## hcp Zn (space group P63/mmc), (0001) surface, 10.2 Å film
CHGNet 0.3.0 (machine-learned potential) results
surface energy: 0.25 J/m²
measured: surface energy = 0.4 J/m² (single crystal, (0001) face, 298 K, approximate value, cleavage)